Formula, Space group, Case, Method, Remark, Result
reaction of adsorbed MoO(NH₃)Cl₄ to form adsorbed MoO(HCl)(NH₂)Cl₃ at the molybdenum/nitrogen-terminated (001) face of beta-phase Mo₂N, -, -, rev-vdW-DF2, this method puts whole depositions too far uphill, reaction energy (each species adsorbed separately) 1.84 eV
amorphous InGaZnO₄ cooled from the melt at 270 K/ps, -, "Ga atom (bonded to 4 O; 2.62 Å from the defect) at interstitial H (charge +1; as a hydroxyl; nearest metals Ga at 2.4 Å, Ga at 2.6 Å, In at 2.7 Å, In at 2.8 Å and Ga at 2.9 Å)", r2SCAN, such values missed their lab check; a learned potential made the glass, quadrupole coupling C_Q of ⁷¹Ga 21.5 MHz; field-gradient asymmetry η 0.75
bare (110)-oriented molybdenum surface, -, "O atom (in MoO2; bonded to Mo, and to 2 Mo of the surface) of the adsorbed product of the step MoO2Cl* → MoO2* + Cl* (earlier: MoO2Cl2 dissociates at its bond to Cl), adsorbed at an areal density of 0.89/nm²", PBEsol ΔSCF on r²SCAN+rVV10 geometries, not checked against measurements; the product may have lower forms, "core-level O 1s binding-energy shift (relative to O bonded to Mo in gaseous MoO2Cl2, after adding the adsorbate-free surface's work function) -3.22 eV"
OH/Al₃Ti(110) (Al-terminated), -, -, r²SCAN+rVV10//rev-vdW-DF2, the same calculation in rev-vdW-DF2 missed its lab check, formation energy (against H2O(g) and H2(g)) -1.36 eV
Pt₃Bi₂Se₂, I2₁3, r²SCAN geometry, PBEsol + Boltzmann transport with a constant mean free path, the same calculation in r2SCAN missed its lab check, apparent carrier density from the size of the mean Hall coefficient at 295 K 2.70 ×10²² cm⁻³; Hall mobility at 295 K per nm of mean free path 0.710 cm²/(V s)
α-cristobalite SiO2(101) with 4.9 single silanols per nm², -, "band of the C-C stretch of CH3 bonded to C (mixed with the rock of CH3 bonded to C; bend of CH bonded to two C and Ru; one mode per cell) at the reacting site after the step O-H* + Ru(EtCp)(dmpd) → O-Ru(EtCp)* + Hdmpd (dmpd = 2,4-dimethylpentadienyl), 1.6 nm² cell", PBEsol, the product may have lower forms, mean length of the stretching bonds 1.522 Å
Si₂CN₄, Aea2, Ga(Si), HSE06, this charge state isn't settled, "distance from the Ga atom to its nearest neighbour, N (charge 0) 1.86 Å; displacement of the Ga atom from the lattice site (charge 0) 0.05 Å; distance from the Ga atom to its nearest neighbour, N (charge -1) 1.87 Å; displacement of the Ga atom from the lattice site (charge -1) 0.12 Å; distance from the Ga atom to its nearest neighbour, N (charge -3) 1.87 Å; displacement of the Ga atom from the lattice site (charge -3) 0.14 Å"
δ-ZnCl₂(100) surface, -, "ligand transfer Cl* + HCOOH → HCOO* + HCl, which hands HCOO to a top Zn atom (originally bonded to 4 Cl), surface area of 1.82 nm² per cell", rev-vdW-DF2//r²SCAN+rVV10, not checked against measurements, "adsorption energy before reaction (negative if bound) -0.37 eV; reaction energy (from the separated reactants to the separated products) 0.26 eV; reaction energy (from the separated reactants to the adsorbed products, before desorption) 0.02 eV; desorption energy of the gaseous product 0.25 eV"
"Si0.5Ge0.5(100)-(2×1), with one H on each dimer atom", -, "etch step (*Ge)2(*SiH)Ge(OH) + H2O(g) → (*Ge)(*SiH)Ge(OH)2 + *GeH (H2O breaking the Ge-Ge back bond), 1.22 nm² cell", HSE06-D3(BJ)//r²SCAN+rVV10, "its k-points omit Γ, so the gap may be too wide; one random arrangement of the alloy", "theoretical gap of the thin slab with its surface states (before the step) 2.03 eV; highest occupied level of the slab (before the step, relative to vacuum) -5.42 eV; lowest unoccupied level of the slab (before the step, relative to vacuum) -3.39 eV; theoretical gap of the thin slab with its surface states (at the transition state) 1.93 eV; theoretical gap of the thin slab with its surface states (with the products adsorbed) 2.16 eV"
trigonal LiNbO₃, -, Clᵢ, r2SCAN, the guest may have taken a host atom's site; this charge state isn't settled, "distance from the Cl atom to its nearest neighbour, O (charge +5) 1.51 Å"
4H-SiC, P63mc, "Re on Si's site, on the 2b site with 4 C neighbours at a mean 1.89 Å", HSE06, a charge may not be stable, highest stable charge 2 e
a-HfO₂ with a surface OH coverage of 6.7 per nm², -, "reaction [C2H3O2]* + Hf(OtBu)4 → OtBu* + [C2H3O2]Hf(OtBu)3* (Hf(OtBu)4 = tetrakis(tert-butoxo)hafnium) at a full inhibitor layer of acetic acid (bound by AcOH + OH* → C2H3O2* + H2O; 6.7 per nm²), less one molecule per cell,, A = 1.19 nm² per cell", rev-vdW-DF2//r²SCAN+rVV10, "not checked against measurements; from a constrained structure, not a true saddle; one patch of a glass that a learned potential made; other bonds change too", transition-state energy (relative to the separated reactants) 1.11 eV
"freestanding Hf₀.₅Zr₀.₅O₂ membrane with (011) faces and 8 cation layers, derived from the polar oIII polymorph (Pca2_1)", -, "2 H₂O adsorbed per side and 1 H⁺ moved to the negative side from the positive side for every 37 Å², alternately stacked Hf and Zr planes, polar direction parallel to c", r²SCAN+rVV10, not checked against measurements, mean bond length of O bound to 3 cations (at the polarization's negative face) 2.09 Å; mean Bader charge of O bound to 3 cations (at the polarization's negative face) -1.30 e; mean bond length of OH bound to 1 cation (at the polarization's negative face) 2.08 Å; mean Bader charge of OH bound to 1 cation (at the polarization's negative face) -0.69 e; mean bond length of OH bound to 2 cations (at the polarization's negative face) 2.25 Å; mean Bader charge of OH bound to 2 cations (at the polarization's negative face) -0.72 e
elementary step SiCl₂F* → SiClF* + Cl* at the Co/Si-terminated (100) surface of CoSi, -, -, rev-vdW-DF2, not checked against measurements, reaction energy (each species adsorbed separately) 0.16 eV
the reaction Ru(PhEt)(chd)* → Ru(cyclo[CH2CHCHCHCHCH])(PhEt)* + H* on Ru(0001) precovered with 5.0 H per nm², -, "1.59 nm² cell, PhEt: ethylbenzene, chd: 1,3-cyclohexadiene", optB88-vdW//rev-vdW-DF2, the same calculation in rev-vdW-DF2 missed its lab check on clean surfaces' barriers; the search may have missed a lower arrangement of the layer, "activation barrier from the adsorbed reactant 1.08 eV; energy of the transition state less that on the clean surface, both relative to the gas 0.10 eV"
Cu, Fm3̄m, "[11̄0]-oriented step edge on the (110) face, obtained from the unreconstructed stepped (9 9 1̄) surface with single-layer steps and 16.1 Å terraces", PBEsol, the same calculation in r2SCAN+rVV10 missed its lab check; not converged with the slab's thickness or the k-mesh, step formation energy per period 4 meV; step formation energy per length 1.7 meV/Å
isolated neutral Ar–Rh atom pair, -, "lowest electronic state found, unrestricted calculation", scalar-relativistic r²SCAN, -, net number of unpaired spins (2 Å apart) 1; net number of unpaired spins (2.2 Å apart) 1; net number of unpaired spins (2.6 Å apart) 3; net number of unpaired spins (2.8 Å apart) 3; net number of unpaired spins (3 Å apart) 3
"N(CH₃)₂/Ti₅Si₃(0001), Si/Ti-terminated surface", -, in-plane cell area 1.44 nm², rev-vdW-DF2, the program warned about an electronic state, work function (0.7 per nm²) 3.94 eV; mean Bader charge per adsorbate (0.7 per nm²) -0.66 e; work function (1.4 per nm²) 3.43 eV; mean Bader charge per adsorbate (1.4 per nm²) -0.69 e; work function (2.1 per nm²) 2.98 eV; mean Bader charge per adsorbate (2.1 per nm²) -0.71 e
amorphous phase of In-Ga-Zn-O with 4:1:1 cation stoichiometry, -, "In atom (bonded to 5 O; 3.93 Å from the defect) at an O vacancy (charge +2; the missing O was bonded to 2 In and 2 Ga; nearest metals Ga at 2.2 Å, In at 2.3 Å, In at 2.5 Å, Ga at 2.8 Å and Zn at 3.3 Å)", LAK on r²SCAN geometries, "such values missed their lab check, which had only other elements; a learned potential made the glass; includes a lasting rearrangement of the glass", quadrupole coupling C_Q of ¹¹⁵In 200 MHz
the aqueous cleavage of the B-F bond of [B(OH)2F-F]⁻ by acid hydrolysis with H3O⁺, -, "3 further explicit waters, etchant at 1 mol/L, dissociative path", ωB97M-V/C-PCM//B3LYP-D4, this method missed its lab check, "Gibbs energy barrier at 25 °C (largest rise from the reactants or any minimum reached first) 48.7 kJ/mol; log10 of the Eyring rate per bond in s⁻¹ (25 °C, 1 mol/L of etchant) 4.3"
tetragonal (P42/nmc) ZrO2 with Ca on 3.12% of the cation sites and compensating vacancies on 1.56% of the O sites, -, "clamped to the polar phase's (111) plane at -1% biaxial strain, in its own lowest orientation, one quasi-random Zr31CaO63 cell", HSE06 on r²SCAN+rVV10 geometries, the same calculation in r2SCAN+rVV10 missed its lab check, energy relative to the polar Pca21 film 13.8 meV per formula unit
the gas-phase reaction Hf(N(CH3)2)4 + SiH3NHSiH3 → Hf(N(SiH3)2)(N(CH3)2)3 + HN(CH3)2, -, second reactant: a molecular model of an imide bridge; surface modeled: silicon nitride, PW6B95-D3(BJ)//ωB97X-D3(BJ), not checked against measurements, "activation enthalpy at 298 K (from separated reactants, singlet path) -13.7 kJ/mol"
CO/Al₃Ta(110) (Al-terminated), -, -, detailed balance with unit sticking on r²SCAN+rVV10//rev-vdW-DF2, the same calculation in rev-vdW-DF2 missed its lab check on binding energies, log10 of the desorption rate constant in s⁻¹ (200 °C) 6.5; log10 of the desorption rate constant in s⁻¹ (300 °C) 8.1; log10 of the desorption rate constant in s⁻¹ (400 °C) 9.2
BN, F-43m, "antiphase boundary on (110), after sliding sideways from the ideal structure, with 10×10²⁰ free holes per cm³", r2SCAN, -, expansion normal to the fault 0.064 Å